DFT results

Q: What does scalar-relativistic r²SCAN give for the V–Ir pair (neutral atoms, isolated) (ΔE = E_pair − ΣE_atom, lowest electronic state identified) (remark: not checked against measurements; r2SCAN's free V atom has a configuration that isn't the lowest in CCSD(T); lacks spin-orbit coupling, which matters here)?
A: The interaction potential at an internuclear distance of 1 Å is 132.6 eV, the interaction potential at an internuclear distance of 1.1 Å is 77.98 eV, the interaction potential at an internuclear distance of 1.2 Å is 44.69 eV, the interaction potential at an internuclear distance of 1.3 Å is 24.03 eV, the interaction potential at an internuclear distance of 1.4 Å is 11.58 eV and the interaction potential at an internuclear distance of 1.5 Å is 4.196 eV.

Q: What does DFT-HSE06 give for Sc on Si's site in α-Si3N4 [P31c] (on the 6c site with 4 N neighbours at a mean 1.74 Å) (remark: this charge state isn't settled)?
A: The shortest Sc–N bond length, q = +1 is 2.00 Å, the displacement of Sc from the lattice site in charge state +1 is 1.66 Å, the shortest Sc–N bond length, q = -1 is 1.97 Å, the displacement of Sc from the lattice site in charge state -1 is 0.14 Å, the shortest Sc–N bond length, q = -3 is 1.98 Å and the displacement of Sc from the lattice site in charge state -3 is 0.15 Å.

Task: estimate the ωB97M-V//ωB97X-D3(BJ) result for gaseous CF2CFCF2 (name: pentafluoroallyl radical).
Answer: C 2p weight in the excess-electron MO of the relaxed anion 58 %, C 2s weight in the excess-electron MO of the relaxed anion 18 %, F 2p weight in the excess-electron MO of the relaxed anion 18 %, fraction of the relaxed anion's excess-electron orbital outside the occupied free-atom shells 6 % and root-mean-square (RMS) radius of the orbital occupied by the extra electron in the geometry-optimized anion 1.6 Å

Q: What does RPBE//r²SCAN+rVV10 give for the reaction 1/2 N2(g) → N(surface) on clean Ru(0001) surface after uptake of 11.9 N atoms/nm² (surface area of 0.76 nm² per cell) (remark: r2SCAN+rVV10 missed its lab check; a rebuilt layer, which a real surface needn't reach)?
A: The coverage-averaged reaction energy, 0 → this coverage is 0.19 eV and the avg. reaction energy, initial coverage 7.9 nm⁻², final coverage as stated is 0.99 eV.